Simulation summary

amorphous SiO2 with 4.1 OH groups per square nanometer, reaction O-H* + O-AlBr2* → (O)2AlBr* + HBr (later ligand exchange; following O-H* + AlBr3 → O-AlBr2* + HBr; the grafted Al is bonded to one O and one OH of the surface), A = 1.45 nm² per surface cell by transition-state theory on ωB97M-V//r²SCAN+rVV10 with a CCSD(T) cluster correction (remark: r2SCAN+rVV10 missed its lab check on barriers; one patch of a glass that a learned potential made; the products lie above the transition state) => log10 k (k in s⁻¹) at 100 °C -3.6, log10 k (k in s⁻¹) at 200 °C 0.0, log10 k (k in s⁻¹) at 300 °C 2.4, log10 k (k in s⁻¹) at 400 °C 4.0